DFT results

* elementary step C$_{2}$H$_{5}$* + * → CH$_{3}$* + CH$_{2}$* on Al-terminated Ni$_{2}$Al$_{3}$(10-11): RPBE//rev-vdW-DF2 (remark: not checked against measurements) reaction energy (each species adsorbed separately) -0.45 eV